DFT results

Task: estimate the r²SCAN+rVV10 with HSE06 band edges result for rhombohedral CaMgC₂O₆(101̄4) contacted by bcc Li(110) (remark: this method failed a lab check: a barrier's change between two metals on one substrate).
Answer: φ_Bn 1.32 eV and φ_Bp 5.88 eV

Task: estimate the r²SCAN+rVV10 result for Cmc21 MoP2(010) on Pmc21 AlInN2(100) [wurtzite (11-20)] (remark: this method failed a lab check: work of separation).
Answer: work per unit area to separate the interface into two free surfaces 1.87 J m⁻²

Task: estimate the r2SCAN meta-GGA result for the crystalline Nb₃ZrC₄/ZrO₂ interface, interfacial oxygen 4.5 nm⁻² (remark: a learned potential made the glass; this method failed its lab check).
Answer: eWF 3.655 eV

Q: What does r²SCAN+rVV10 with HSE06 band edges give for orthorhombic MgGeN₂(100) contacted by tetragonal VNi₃(112) (remark: this method failed a lab check: a barrier's change between two metals on one substrate)?
A: The φ_Bn is 1.38 eV and the φ_Bp is 2.79 eV.

Q: What does HSE06 + spin-orbit coupling give for the GaSb/Al₀.₁₈₇₅In₀.₈₁₂₅As interface, (001) orientation, at the in-plane lattice constant of AlP₀.₂₅Sb₀.₇₅?
A: The conduction band offset of the second layer with respect to the first layer is -0.774 eV, the valence band offset of the first layer with respect to the second layer is 0.812 eV, the computed energy gap of the first layer is 0.684 eV and the computed energy gap of the second layer is 0.722 eV.

Task: estimate the r2SCAN meta-GGA result for Si_Ga substitutional defect at the TiN(111)/GaN(101̄0) heterointerface (3.03×10¹⁴ per cm²) (remark: another sort of site lies lower; a lone dopant may differ; an idealized interface; this method failed its lab check on Si and Ge).
Answer: energy change on moving the impurity from the main interface site to the Ga site in the bulk of GaN 2.14 eV, energy at the Ga site in the sixth atomic layer of GaN relative to the main interface site 1.77 eV, energy to move the dopant from the main interface site to the Ga site in the third atomic layer of GaN 1.14 eV, ΔE (substituting for Ga in GaN atomic layer 2, relative to the main interface site) 0.00 eV, energy on the Ga site in the first atomic layer of GaN relative to the main interface site 0.25 eV and energy on the Ti site in the first atomic layer of TiN relative to the main interface site -0.21 eV

Q: What does r2SCAN meta-GGA give for lanthanum substitution for nickel at the NiSi(101)/Si(111) interface (1.95×10¹⁴ per cm²) (remark: another sort of site lies lower; a lone dopant may differ; an idealized interface; this method failed its lab check)?
A: The dopant energy at the interface relative to that in bulk NiSi is -3.84 eV and the Schottky barrier height change for electrons relative to the clean interface is -0.32 eV.

Task: estimate the r²SCAN+rVV10 result for Fm-3m HfC(100) on Fm-3m LaTe(100).
Answer: work per unit area to separate the interface into two free surfaces 1.23 J m⁻², minimum distance across the interface d_min 2.65 Å and work function of the film minus that of the substrate 1.36 eV

Task: estimate the r²SCAN with HSE06 band edges result for ZrSi₂/H-terminated diamond(001) (remark: this method failed its lab check).
Answer: φ_Bn 3.42 eV and φ_Bp 1.88 eV

Q: What does r²SCAN+rVV10 with HSE06 band edges give for Fd-3m MgAl2O4(110) on Pnma Na2S5(110)?
A: The valence band offset of the film with respect to the substrate is -1.99 eV and the conduction band offset of the film with respect to the substrate is 2.50 eV.

Q: What does r²SCAN+rVV10 give for tetragonal CoGa₃(111) with a hexagonal C(0001) overlayer?
A: The work per unit area to separate the interface into two free surfaces is 0.35 J m⁻², the minimum distance across the interface d_min is 3.23 Å and the work function of the film minus that of the substrate is -0.37 eV.

Task: estimate the r²SCAN+rVV10 with HSE06 band edges result for rhombohedral BaTiO₃(112̄0) contacted by CsCl-type PrCd(110) (remark: this method failed a lab check: a barrier's change between two metals on one substrate; 4f levels left out).
Answer: φ_Bn 0.22 eV and φ_Bp 3.45 eV

Q: What does r²SCAN+rVV10 give for chalcopyrite MgGeAs₂(001) with a zinc-blende ZnTe(100) overlayer?
A: The closest atomic contact across the interface is 2.40 Å.

Q: What does r2SCAN meta-GGA give for Zn/F-terminated diamond(001)?
A: The interface energy is -3.48 J m⁻².

Task: estimate the r²SCAN+rVV10 with HSE06 band edges result for monoclinic HfZrO₄(001) [ferroelectric hafnia (100)] contacted by bcc Nb(100) (remark: this method failed a lab check: a barrier's change between two metals on one substrate).
Answer: φ_Bn 1.25 eV and φ_Bp 4.47 eV

Task: estimate the r2SCAN meta-GGA result for the Zn₀.₆Y₀.₄O₁.₂/AlGaAs₂ interface (remark: a learned potential made the glass; this method failed its lab check).
Answer: volumetric mass density of the gate dielectric 5.219 g cm⁻³ and electronic dielectric constant of the gate insulator 3.886

Task: estimate the HSE06 + spin-orbit coupling result for In0.375Al0.625Sb/MgSe0.125Te0.875 on In0.375Al0.625Sb(110).
Answer: valence band offset of the first layer with respect to the second layer 1.383 eV, computed energy gap of the first layer 1.226 eV and computed energy gap of the second layer 2.869 eV

Task: estimate the r²SCAN+rVV10 result for the Sb(0001)–SrSnO₃(001) (orthorhombic perovskite type) interface (remark: this method failed a lab check: a work of adhesion's change between two substrates).
Answer: reversible work per unit area to separate the interface into two free surfaces 0.56 J m⁻² and work of adhesion W_ad (at most 2γ_metal) 0.56 J m⁻²

Q: What does r²SCAN with HSE06 band edges give for Hf₅Ge₃/InAs(001) (remark: this method failed its lab check)?
A: The φ_Bn is -0.37 eV and the φ_Bp is 0.62 eV.

Q: What does HSE06 + spin-orbit coupling give for the In₀.₈₇₅Ga₀.₁₂₅As₀.₈₁₂₅P₀.₁₈₇₅/In₀.₁₈₇₅Ga₀.₈₁₂₅As₀.₁₈₇₅Sb₀.₈₁₂₅ interface, (001) orientation, at the in-plane lattice constant of GaSb?
A: The conduction band offset of the second layer with respect to the first layer is 0.496 eV, the valence band offset of the first layer with respect to the second layer is -0.490 eV, the computed energy gap of the first layer is 0.337 eV and the computed energy gap of the second layer is 0.344 eV.

Task: estimate the r²SCAN+rVV10 result for I4/mmm Ca2ZnN2(001) on Fm-3m YN(100).
Answer: work per unit area to separate the interface into two free surfaces 2.20 J m⁻², minimum distance across the interface d_min 2.39 Å and interfacial dipole shift -1.87 eV

Q: What does r²SCAN+rVV10 with HSE06 band edges give for cubic CdTe(110) contacted by hexagonal TaB₂(101̄2) (remark: this method failed a lab check: a barrier's change between two metals on one substrate)?
A: The φ_Bn is 0.07 eV and the φ_Bp is 1.22 eV.

Task: estimate the r²SCAN+rVV10 with HSE06 band edges result for an orthorhombic Rh₂S₃(001)/cubic CoAl₂O₄(110) heterostructure.
Answer: valence band offset of the film with respect to the substrate 0.92 eV and conduction band offset of the film with respect to the substrate -3.03 eV

Task: estimate the r²SCAN+rVV10 result for tetragonal PrOBr(001) with a B2 YAg(100) overlayer (remark: this method failed a lab check: work of separation).
Answer: work per unit area to separate the interface into two free surfaces 0.47 J m⁻²